Computed values

KNaCu2Se2 (P-3m1), -2% biaxial strain in the (0001) plane | r²SCANh | theoretical E<sub>g</sub>: 1.22 eV
SrMn2Sb2 (P-3m1) | r²SCAN (remark: not the ground state; doubtful: it relaxed to a cell whose proportions differ from the given one's by over 8%) | magnetization M: 1.98 μB per atom
Ag2CuSbS4 (I-4) | TASK | direction-averaged hole mass m<sub>h</sub> (harmonic mean): 0.355 m0
Sn<sub>4</sub>SrSe<sub>5</sub> (Immm), -1% uniaxial deformation along [010] | GGA-PBEsol (remark: without LO-TO splitting) | highest-frequency Γ mode without LO–TO splitting: 193 1/cm
SnY<sub>4</sub>N<sub>2</sub>S (P-6m2) | GGA-PBEsol | bulk modulus B<sub>0</sub>: 112 GPa
beta-TeO<sub>3</sub>, at 2 GPa | r²SCAN (remark: without LO-TO splitting) | highest-frequency Γ mode without LO–TO splitting: 868 1/cm
Sr6ZrO8 (Fm-3m), at 6 GPa | r²SCAN (remark: without LO-TO splitting) | highest-frequency Γ mode without LO–TO splitting: 589 1/cm
Ti<sub>5</sub>S<sub>2</sub>Se<sub>6</sub>Te<sub>2</sub> (P3m1), +2% equibiaxial strain in (0001) | LDA | N(E) within ~0.4 eV of E<sub>F</sub>: 0.511 states/eV per atom | E<sub>strained</sub> − E<sub>unstrained</sub>: 7.132 meV per atom | average in-plane normal stress (+ tensile, − compressive): 2.702 GPa
ZnIrNb<sub>2</sub> (P4/mmm) | r²SCAN | theoretical E<sub>g</sub>: 0.00 eV
Ti<sub>4</sub>HfS<sub>10</sub> (C2/m), +1.6% equibiaxial strain in (001) | LDA (remark: doubtful: the gap is so narrow that the bands may be crossed or inverted) | theoretical E<sub>g</sub>: 0.03 eV
CdKSbBr<sub>3</sub>Cl<sub>3</sub> (P1) | SCAN+rVV10 (remark: doubtful: it includes the strain energy of another functional's geometry) | formation energy from the elements: -1.32 eV atom⁻¹
WRu5Si4 (P4/mmm) | PET-MAD-S 1.6 (machine-learned potential) | bulk modulus B<sub>0</sub>: 239 GPa
Ni<sub>2</sub>Zr<sub>2</sub>GeSi (P4mm), with the lattice vectors of Nb<sub>2</sub>Ni<sub>2</sub>GeSi | r²SCAN+rVV10 | N(E) within ~0.2 eV of E<sub>F</sub>: 0.558 states/eV per atom
Sn<sub>6</sub>SiO<sub>8</sub> (F-43m) | rVV10 | formation energy from the elements: -1.72 eV atom⁻¹
HgSn<sub>5</sub>Se<sub>6</sub> (C2/m) | SCAN+rVV10 (remark: doubtful: it includes the strain energy of another functional's geometry) | formation energy from the elements: -0.32 eV atom⁻¹
SnGe<sub>3</sub>Si<sub>6</sub> (Imm2) | r²SCAN (remark: without LO-TO splitting) | highest-frequency Γ mode without LO–TO splitting: 481 1/cm
TlCoF6 (R-3) | PET-OMat-S (machine-learned potential) | lowest optical phonon frequency at Γ (imaginary shown as negative): 119.2 1/cm
Ti6O (P-31m), +1% uniaxial strain along [11-20] | CHGNet 0.3.0 (machine-learned potential) (remark: without LO-TO splitting) | highest-frequency Γ mode without LO–TO splitting: 185 1/cm
SnIn (Pmmn) | GGA-PBEsol (remark: doubtful) | lattice parameter a: 3.246 angstrom | b-axis length: 5.521 angstrom | c-axis length: 5.779 angstrom | average nearest-neighbor distance: 3.246 angstrom
Zn<sub>4</sub>MgTe<sub>5</sub> (I-4) | GGA-PBEsol | average high-frequency dielectric constant: 8.225 | isotropically averaged refractive index n(λ → ∞): 2.868 | signed birefringence (n<sub>ε</sub> − n<sub>ω</sub>): -0.002
B<sub>2</sub>NP (P3m1), +2% equibiaxial strain in (10-10) | LDA | E<sub>strained</sub> − E<sub>unstrained</sub>: 12.36 meV per atom | average in-plane normal stress (+ tensile, − compressive): 11.56 GPa
Sn<sub>3</sub>TaS<sub>5</sub>TeSe<sub>2</sub> (Pm) | r²SCAN+rVV10 | V/N: 24.9 Å^3/atom
AlNaAsH (P6<sub>3</sub>mc), at 9 GPa | HSE06 | lowest optical phonon frequency at Γ (imaginary shown as negative): 85.68 1/cm
Ni<sub>2</sub>LuB<sub>2</sub>C (I4/mmm), under uniaxial strain of +1.5% in the [001] direction, other dimensions fixed | PET-MAD-S 1.6 (machine-learned potential) | E<sub>strained</sub> − E<sub>unstrained</sub>: 2.120 meV per atom | uniaxial stress (tension positive): 4.292 GPa